When PdNi3GeSi3 in #6 is calculated with DFT-PBEsol, the density of states within about 0.2 eV of the Fermi level is 0.276 states/eV per atom.
We ran DFT-PBE on NiW2 in #225 and found that its density of states within about 0.2 eV of the Fermi level is 1.241 states/eV per atom.
We ran DFT-PBE on TiTa2W3 in #10 ((100) in-plane biaxial strain of -1.2%) and found that its density of states within about 0.2 eV of the Fermi level is 0.981 states/eV per atom, its energy relative to the unstrained cell is 5.310 meV/atom and its mean in-plane stress, positive in tension is -4.048 GPa.
When an ultrathin sheet of TaWSe4 (under an in-plane biaxial strain of +0.75%) is calculated with DFT-PBE, the density of states within about 0.2 eV of the Fermi level is 0.531 states/eV per atom.
We ran DFT-r2SCAN on WNBr in #187 and found that its density of states within about 0.2 eV of the Fermi level is 0.805 states/eV per atom.
We ran WC on Ni3Ga4 in #12 and found that its density of states within about 0.2 eV of the Fermi level is 0.471 states/eV per atom.
We ran DFT-PBEsol on InAlO3 in Pm-3m and found that its density of states within about 0.2 eV of the Fermi level is 0.285 states/eV per atom.
We ran DFT-PBEsol on IrPtSi2 in P21/m (-1.5% biaxial strain in the (100) plane) and found that its density of states within about 0.2 eV of the Fermi level is 0.151 states/eV per atom, its energy relative to the unstrained cell is 8.737 meV/atom and its mean in-plane stress, positive in tension is -6.454 GPa.